Computed values

| Compound | Case | Theory | Remark | Log10 of the uptake rate on Cu(111) over that on SiO2 (150 °C) | Log10 of the uptake rate on Cu(111) over that on SiO2 (250 °C) |
|---|---|---|---|---|---|
| bare Cu(111) versus amorphous SiO2 with 4.1 OH per nm² | initial uptake of isopropoxodimethylaluminium after the inhibitor butanethiol (100 Pa; a full layer wherever it stays), precursor at 10 Pa | transition-state theory on optB88-vdW//r2SCAN+rVV10 (no better than guessing on published processes) | r2SCAN+rVV10 missed its lab check on sticking probabilities; first steps on ideal surfaces, not a film's selectivity; one patch of a glass that a learned potential made; the reference surface relaxed to a lower form; the slab has a lower form; this approach missed its lab check on selectivity; uptake on Cu(111) is rough; uptake on SiO2 may be too high | -33.7 | -28.4 |